{"formula": "Ge(100)-(2×1), with one OH and one H on each dimer, and every OH on the same side of the row", "case": "surface Ge atom (bonded to H and 2 Ge, and to F of the adsorbate; 1.6 Å below the adsorbate-free surface's top heavy atom) beside reacted ClF3 (split into ClF (with no bond to the surface) and 2 × F (on Ge)), coverage 0.78 per nm²", "xc": "r²SCAN+rVV10", "remark": "other products may be lower", "Ge-H bond distance [Å]": 1.54, "length of the shortest germanium–germanium bond [Å]": 2.44, "maximum Ge–Ge bond length [Å]": 2.45, "substrate–adsorbate bond distance d(Ge–F) [Å]": 1.74}